DFT results

## silylated SiO₂ (α-cristobalite, (101) face) with 2.4 –OSi(CH₃)₃ and 2.4 residual OH per nm², surface O atom (bonded to H and Si, and to Al of the adsorbate; 3.3 Å below the adsorbate-free surface's top heavy atom) beside intact adsorbed AlCl3, at a coverage of 0.61/nm²
r2SCAN ΔSCF on r2SCAN+rVV10 geometries results
remark: its lab check passed, but had no case like this; one of several forms of this termination
core-level O 1s binding energy (from the vacuum level of the adsorbate-free surface, calibrated to one measured line): 539.69 eV
core-level O 1s binding-energy shift (relative to the substrate's own line): 2.43 eV
initial-state part of the O 1s shift (relative to the substrate's own line): 2.21 eV
final-state (screening) part of the O 1s shift (relative to the substrate's own line): 0.22 eV

## AlH₂_ads on tungsten (110)
rev-vdW-DF2 results
remark: some starts fell apart, so it may be short-lived
shortest bond from adsorbate Al to surface W: 2.62 Å
shortest bond from adsorbate H to surface W: 1.82 Å
longest Al-H bond length within the adsorbate: 1.79 Å

## non-crystalline In–Ga–Zn oxide with [In]:[Ga]:[Zn] = 2:1:1, O atom (bonded to 2 In and 1 Ga at 1.81 to 2.19 Å), no defects, quench #7
r2SCAN with semicore states results
remark: such values missed their lab check; a learned potential made the glass
quadrupole coupling C_Q of ¹⁷O: 4.70 MHz

## N-doped stepped Rh(211) (one dopant atom on the Rh site 0.7 Å below the surface), nitrogen relaxes away from the ideal site
BEEF-vdW on rescaled rev-vdW-DF2 geometries results
remark: the same calculation in rev-vdW-DF2 missed its lab check on pure metals; metastable, as a structure with a displaced host atom lies over 1 eV lower
substitution energy (N taken from gaseous NH3 minus 3/2 H2, Rh returned to solid Rh): 2.17 eV
segregation energy (from the like site 4.5 Å deep, negative if this site is favored): -1.40 eV

## monoclinic HfZrO₄ (HZO) (No. 7), complex of aluminum on the zirconium site and an oxygen vacancy, alloy with ordered site occupancies, energetically preferred defect structure taken separately for each charge
r2SCAN results
remark: not checked against measurements
relaxation volume (charge +1, Fermi level at the valence band top): -0.6 Å³
relaxation volume (charge +1, Fermi level at the conduction band bottom): 1.5 Å³
slope of the formation energy with tensile biaxial strain in the (001) plane (charge +1, Fermi level at the valence band top): 29 meV/%
slope of the formation energy with tensile strain under uniaxial stress along [100] (charge +1, Fermi level at the valence band top): -16 meV/%

## amorphous InGaZnO4 of low density (5.24 g/cm³), O atom (bonded to 1 In, 1 Ga and 2 Zn; 3.87 Å from the defect) at interstitial H (charge +1; as a hydroxyl; nearest metals Zn at 2.7 Å, Zn at 2.7 Å, Zn at 2.7 Å, Zn at 3.5 Å and In at 3.8 Å)
r2SCAN results
remark: not checked against measurements; a learned potential made the glass; without the cell's charged background, about 0.2 eV higher per unit of positive charge; with the core hole its sign may differ
initial-state O 1s binding-energy shift (relative to its element's mean in the defect-free film): 0.49 eV
initial-state O 1s binding-energy shift (relative to the same atom without the defect): 0.08 eV

## tetragonal TiAl₃ (titanium trialuminide) (No. 139), vacancy-mediated hafnium diffusion, substitutional on the Al site, paired with V_Al
optB86b-vdW on r2SCAN geometries results
remark: the same calculation in r2SCAN missed its lab check; an upper bound
activation energy of diffusion at a fixed vacancy concentration: 0.93 eV

## HI/monolayer MoS₂, freestanding, associative (non-dissociative) adsorption at 0.72 nm⁻²
r2SCAN+rVV10 results
remark: not checked against measurements
adsorption energy (negative if bound): -0.20 eV

## monoclinic hafnia, sulfur on the oxygen site, charge -1, spin 1/2, on the O site with 3 Hf at a mean 2.08 Å, about C1 symmetry, nucleus: Hf with 7 O at 2.05 to 2.26 Å, 5.58 Å from the atom with the most spin
DD-PBE0 on HSE06 geometries results
remark: hardly checked against measurements for such a metal; the orbital term is left out, and may be large; the isotropic part lacks core polarization
isotropic ¹⁷⁷Hf hyperfine coupling a: 12.7 MHz
axial ¹⁷⁷Hf hyperfine coupling b (A∥ = a + 2b): -0.31 MHz

## clean C54-TiSi₂(001) surface, reaction MoO2Cl2 → MoOCl2* + O* at a full inhibitor layer of butanal (bound by butanal → C4H7O* + H*; 3.8 per nm²), supercell area of 1.57 nm²
optB88-vdW//r2SCAN+rVV10 results
remark: not checked against measurements; other bonds change too; the inhibitors move aside, over an unknown barrier; the slab has a lower form
reaction energy (from the separated reactants to the adsorbed products): -2.32 eV

## gaseous triethylantimony (SbEt3), Sb atom (bonded to 3 C), isolated molecule
RPBE ΔSCF on r2SCAN+rVV10 geometries results
remark: its lab check passed, but lacked some of these elements
core-level Sb 3d5/2 binding-energy shift (relative to Sb bonded to 3 H in gaseous SbH3): -1.61 eV

## Ti on P's site in free-standing monolayer phosphorene
r2SCAN+rVV10 results
most stable charge with Fermi level in mid gap: 0.00 e